{"formula": "(100) RhCuAl4 surface", "sg": "I422", "case": "12.1 Å film", "xc": "LDA", "remark": "doubtful: it includes the strain energy of another functional's geometry", "surface energy σ [J m-2]": 1.72}
{"formula": "(100) CsMoFeP2 surface", "sg": "I-4m2", "case": "7.9 Å film", "xc": "PBE", "surface energy σ [J m-2]": 0.91}
{"formula": "(100) rutile RhO2 surface", "case": "4.5 Å film", "xc": "PBEsol", "surface energy σ [J m-2]": 1.68}
{"formula": "GaAlBi2", "sg": "P3m1", "case": "(11-20) surface, 8.9 Å film", "xc": "SevenNet-l3i5 (machine-learned potential)", "surface energy σ [J m-2]": 0.31}
{"formula": "(10-10) CoFe surface", "sg": "R-3m", "case": "4.3 Å film", "xc": "PBEsol", "surface energy σ [J m-2]": 2.74}
{"formula": "Ca2SbBr", "sg": "P-6m2", "case": "(11-20) surface, 10.6 Å film", "xc": "PBEsol", "surface energy σ [J m-2]": 0.12}
{"formula": "(110) Ni3Sn4 surface", "sg": "C2/m", "case": "3.8 Å film", "xc": "LDA", "remark": "doubtful: it includes the strain energy of another functional's geometry", "surface energy σ [J m-2]": 1.36}
{"formula": "bcc Fe", "sg": "Im-3m", "case": "(111) surface, 9.8 Å film", "xc": "MEAM (force field)", "surface energy σ [J m-2]": 2.57, "expt.": "Fe (Im-3m): mean surface energy = 2.1 J/m² (generally measured just below the melting point)"}
{"formula": "(11-20) CoPt surface", "sg": "R-3m", "case": "9.3 Å film", "xc": "r2SCAN", "remark": "doubtful: it includes the strain energy of another functional's geometry", "surface energy σ [J m-2]": 2.09}
{"formula": "(10-10) CoCuSn2 surface", "sg": "P-3m1", "case": "10.3 Å film", "xc": "PBEsol", "surface energy σ [J m-2]": 1.25}
{"formula": "rock-salt BaTe", "sg": "Fm-3m", "case": "(110) surface, 10.0 Å film", "xc": "PBE+D3", "surface energy σ [J m-2]": 0.64}
{"formula": "fluorite-type SrCl2", "sg": "Fm-3m", "case": "(110) surface, 22.0 Å film", "xc": "LDA", "remark": "doubtful: it includes the strain energy of another functional's geometry", "surface energy σ [J m-2]": 0.39}
{"formula": "(110) FeMn surface", "sg": "Pm-3m", "case": "5.9 Å film", "xc": "MEAM (force field)", "surface energy σ [J m-2]": 1.86}
{"formula": "TiO2(B)", "case": "(100)-oriented surface, 17.6 Å film", "xc": "PBE", "surface energy σ [J m-2]": 0.73, "expt.": "TiO2 (rutile, P42/mnm): mean surface energy = 2.2 J/m² (surface enthalpy)"}
{"formula": "(11-20) ordered In0.5Ga0.5As0.5Sb0.5 surface", "sg": "R3m", "case": "6.4 Å film", "xc": "MACE-MPA-0 (machine-learned potential)", "surface energy σ [J m-2]": 0.35}
{"formula": "Ni2CuSn", "sg": "Ama2", "case": "(100) surface, 8.6 Å film", "xc": "MACE-MPA-0 (machine-learned potential)", "surface energy σ [J m-2]": 1.19}